DFT results

DFT (r2SCAN) predicts that Si: the Si(001) surface with 2 Ge, 1 Sb and 1 Si added, structure 9fc887 has an energy referenced to the starting point of -1.74 eV.